{"formula": "MgNi", "sg": "Pm-3m", "xc": "DFT-r2SCAN", "abs. cross section per particle volume (small sphere in water, 400–700 nm) [μm²/μm³]": 24, "abs. cross section per particle volume (small sphere in water, 700–1350 nm) [μm²/μm³]": 5.1}
{"formula": "Ba2GeAsP", "sg": "P21/m", "xc": "r2SCAN+rVV10", "abs. cross section per particle volume (small sphere in water, 400–700 nm) [μm²/μm³]": 16, "abs. cross section per particle volume (small sphere in water, 700–1350 nm) [μm²/μm³]": 4.8}
{"formula": "Y6Sb2TeSe3", "sg": "C2/m", "xc": "r2SCAN+rVV10", "abs. cross section per particle volume (small sphere in water, 400–700 nm) [μm²/μm³]": 17, "abs. cross section per particle volume (small sphere in water, 700–1350 nm) [μm²/μm³]": 18}
{"formula": "Y4IrAl", "sg": "F-43m", "xc": "DFT-r2SCAN", "abs. cross section per particle volume (small sphere in water, 400–700 nm) [μm²/μm³]": 16, "abs. cross section per particle volume (small sphere in water, 700–1350 nm) [μm²/μm³]": 6.1}
{"formula": "PtBi3", "sg": "P21/m", "xc": "r2SCAN+rVV10", "abs. cross section per particle volume (small sphere in water, 400–700 nm) [μm²/μm³]": 13, "abs. cross section per particle volume (small sphere in water, 700–1350 nm) [μm²/μm³]": 3.7}
{"formula": "Zr2CuZn3", "sg": "P63/mmc", "xc": "DFT-r2SCAN", "abs. cross section per particle volume (small sphere in water, 400–700 nm) [μm²/μm³]": 20, "abs. cross section per particle volume (small sphere in water, 700–1350 nm) [μm²/μm³]": 4.8}
{"formula": "Ca5ScAg6", "sg": "Cmmm", "xc": "DFT-r2SCAN", "abs. cross section per particle volume (small sphere in water, 400–700 nm) [μm²/μm³]": 46, "abs. cross section per particle volume (small sphere in water, 700–1350 nm) [μm²/μm³]": 8.0}
{"formula": "Ni3Rh4Si", "sg": "I4/mmm", "xc": "DFT-r2SCAN", "abs. cross section per particle volume (small sphere in water, 400–700 nm) [μm²/μm³]": 13, "abs. cross section per particle volume (small sphere in water, 700–1350 nm) [μm²/μm³]": 3.2}
{"formula": "U4Al7Si5", "sg": "I4/mmm", "xc": "DFT-r2SCAN", "abs. cross section per particle volume (small sphere in water, 400–700 nm) [μm²/μm³]": 13, "abs. cross section per particle volume (small sphere in water, 700–1350 nm) [μm²/μm³]": 4.3}
{"formula": "La2PdPt3Si4", "sg": "P-4m2", "xc": "DFT-r2SCAN", "abs. cross section per particle volume (small sphere in water, 400–700 nm) [μm²/μm³]": 20, "abs. cross section per particle volume (small sphere in water, 700–1350 nm) [μm²/μm³]": 7.7}
{"formula": "BaPdGe2", "sg": "Pmmn", "xc": "DFT-r2SCAN", "abs. cross section per particle volume (small sphere in water, 400–700 nm) [μm²/μm³]": 15, "abs. cross section per particle volume (small sphere in water, 700–1350 nm) [μm²/μm³]": 7.3}
{"formula": "Ta2MnCo3", "sg": "R-3m", "xc": "DFT-r2SCAN", "abs. cross section per particle volume (small sphere in water, 400–700 nm) [μm²/μm³]": 11, "abs. cross section per particle volume (small sphere in water, 700–1350 nm) [μm²/μm³]": 3.0}
{"formula": "Y2Ir5B2", "sg": "R-3m", "xc": "DFT-r2SCAN", "abs. cross section per particle volume (small sphere in water, 400–700 nm) [μm²/μm³]": 12, "abs. cross section per particle volume (small sphere in water, 700–1350 nm) [μm²/μm³]": 3.8}
{"formula": "La2Pd3As", "sg": "Fmmm", "xc": "DFT-r2SCAN", "abs. cross section per particle volume (small sphere in water, 400–700 nm) [μm²/μm³]": 16, "abs. cross section per particle volume (small sphere in water, 700–1350 nm) [μm²/μm³]": 5.7}
{"formula": "HfCoBC", "sg": "P4/nmm", "xc": "DFT-r2SCAN", "abs. cross section per particle volume (small sphere in water, 400–700 nm) [μm²/μm³]": 16, "abs. cross section per particle volume (small sphere in water, 700–1350 nm) [μm²/μm³]": 4.3}
{"formula": "KAuTe", "sg": "P63/mmc", "xc": "r2SCAN+rVV10", "abs. cross section per particle volume (small sphere in water, 400–700 nm) [μm²/μm³]": 6.1, "abs. cross section per particle volume (small sphere in water, 700–1350 nm) [μm²/μm³]": 4.8}
{"formula": "MgZr2Sn", "sg": "I4/mmm", "xc": "DFT-r2SCAN", "abs. cross section per particle volume (small sphere in water, 400–700 nm) [μm²/μm³]": 13, "abs. cross section per particle volume (small sphere in water, 700–1350 nm) [μm²/μm³]": 6.1}
{"formula": "GaAl8", "sg": "I4/mmm", "xc": "DFT-r2SCAN", "abs. cross section per particle volume (small sphere in water, 400–700 nm) [μm²/μm³]": 2.6, "abs. cross section per particle volume (small sphere in water, 700–1350 nm) [μm²/μm³]": 1.0}
{"formula": "MgInSn2", "sg": "Cmcm", "xc": "DFT-r2SCAN", "abs. cross section per particle volume (small sphere in water, 400–700 nm) [μm²/μm³]": 6.9, "abs. cross section per particle volume (small sphere in water, 700–1350 nm) [μm²/μm³]": 2.6}
{"formula": "Cu2GaS3", "sg": "Imm2", "xc": "DFT-r2SCAN", "abs. cross section per particle volume (small sphere in water, 400–700 nm) [μm²/μm³]": 3.2, "abs. cross section per particle volume (small sphere in water, 700–1350 nm) [μm²/μm³]": 25}
{"formula": "Y4IrGe8", "sg": "Pmm2", "xc": "DFT-r2SCAN", "abs. cross section per particle volume (small sphere in water, 400–700 nm) [μm²/μm³]": 16, "abs. cross section per particle volume (small sphere in water, 700–1350 nm) [μm²/μm³]": 6.8}
{"formula": "Nb6Mo5Rh", "sg": "Immm", "xc": "DFT-r2SCAN", "abs. cross section per particle volume (small sphere in water, 400–700 nm) [μm²/μm³]": 11, "abs. cross section per particle volume (small sphere in water, 700–1350 nm) [μm²/μm³]": 3.2}
{"formula": "Y3Pd2Zn9", "sg": "Immm", "xc": "DFT-r2SCAN", "abs. cross section per particle volume (small sphere in water, 400–700 nm) [μm²/μm³]": 24, "abs. cross section per particle volume (small sphere in water, 700–1350 nm) [μm²/μm³]": 3.8}
{"formula": "Sr3InAlSn2", "sg": "Imm2", "xc": "DFT-r2SCAN", "abs. cross section per particle volume (small sphere in water, 400–700 nm) [μm²/μm³]": 12, "abs. cross section per particle volume (small sphere in water, 700–1350 nm) [μm²/μm³]": 4.1}
{"formula": "NiS2 (nickel disulphide)", "sg": "P21/c", "xc": "r2SCAN+rVV10", "abs. cross section per particle volume (small sphere in water, 400–700 nm) [μm²/μm³]": 11, "abs. cross section per particle volume (small sphere in water, 700–1350 nm) [μm²/μm³]": 3.7}
{"formula": "SrRu2Ga5", "sg": "Immm", "xc": "DFT-r2SCAN", "abs. cross section per particle volume (small sphere in water, 400–700 nm) [μm²/μm³]": 22, "abs. cross section per particle volume (small sphere in water, 700–1350 nm) [μm²/μm³]": 5.8}
{"formula": "Mg3NiCu2", "sg": "Cmmm", "xc": "DFT-r2SCAN", "abs. cross section per particle volume (small sphere in water, 400–700 nm) [μm²/μm³]": 15, "abs. cross section per particle volume (small sphere in water, 700–1350 nm) [μm²/μm³]": 4.2}
{"formula": "Nb2Ni2Ir", "sg": "P4/mbm", "xc": "DFT-r2SCAN", "abs. cross section per particle volume (small sphere in water, 400–700 nm) [μm²/μm³]": 7.1, "abs. cross section per particle volume (small sphere in water, 700–1350 nm) [μm²/μm³]": 3.4}
{"formula": "Zr2Co2Al", "sg": "P4/mbm", "xc": "DFT-r2SCAN", "abs. cross section per particle volume (small sphere in water, 400–700 nm) [μm²/μm³]": 12, "abs. cross section per particle volume (small sphere in water, 700–1350 nm) [μm²/μm³]": 4.3}
{"formula": "CaLa3Al8", "sg": "R3m", "xc": "DFT-r2SCAN", "abs. cross section per particle volume (small sphere in water, 400–700 nm) [μm²/μm³]": 13, "abs. cross section per particle volume (small sphere in water, 700–1350 nm) [μm²/μm³]": 4.0}
{"formula": "CrMnFe6", "sg": "R-3m", "xc": "DFT-r2SCAN", "abs. cross section per particle volume (small sphere in water, 400–700 nm) [μm²/μm³]": 12, "abs. cross section per particle volume (small sphere in water, 700–1350 nm) [μm²/μm³]": 4.0}
{"formula": "Pd2PtAu", "sg": "R3m", "xc": "DFT-r2SCAN", "abs. cross section per particle volume (small sphere in water, 400–700 nm) [μm²/μm³]": 16, "abs. cross section per particle volume (small sphere in water, 700–1350 nm) [μm²/μm³]": 3.5}